Crystal  Symmetry  System  Method  Remark  Workfunction [eV]  measured
orthorhombic AlGaTi2(110) surface  Pmmm  4.6 Å thick layer  RPBE  -  4.18  -
monoclinic NbTa5(100) surface  P2/m  8.5 Å thick layer  r²SCAN  -  3.79  -
orthorhombic AsClGa2(010) surface  Pmn21  8.4 Å thick layer  PBE+D4  doubtful: the cell's symmetry or starting geometry may have kept it from a lower structure  5.40  -
orthorhombic Si4TiW(110) surface  F222  8.2 Å thick layer  PW91  -  4.34  -
monoclinic Se4SnTi  P2/m  2D sheet, number of layers: 1  PBEsol  -  5.69  -
TaP  I41md  (110) surface, 4.7 Å film  HSE06  doubtful  4.59  -
rhombohedral PtTe  R-3m  2D sheet, number of layers: 1  LDA  -  4.81  -
NiP3Si2  -  (010) surface slab, about 11 Å thick, orientation given in the ordered crystal's axes, with antimony in place of the outermost phosphorus  r²SCAN  -  4.65  -
tetragonal Al3In(100) surface  I4/mmm  6.3 Å thick layer  LDA  -  4.54  -
δ1-MoN(11-20) surface  -  8.5 Å thick layer  rev-vdW-DF2  -  4.40  MoN (phase not stated): work function = 5.33 eV (capacitor top electrode material)
BTa  -  (110) surface slab, approximately 11 Å thick  PBEsol  -  4.49  -
orthorhombic N2NbTa(100) surface  Imm2  7.4 Å thick layer  PBE  -  4.23  -